First-principles data

Task: estimate the HSE06 hybrid DFT result for magnesium metavanadate in C2/m ((010)-plane biaxial strain: -2.4%, cell clamped out of plane).
Answer: average nearest-neighbor distance 1.715 angstrom, shortest V–neighbor distance in the first coordination shell 1.608 angstrom and first-shell V bond distance (max.) 2.000 angstrom

Task: estimate the r2SCAN meta-GGA result for In4Al3As2Sb5 in R3m.
Answer: wavenumber of the lowest-lying optical phonon at the Brillouin zone centre (negative if imaginary) 24.23 cm-1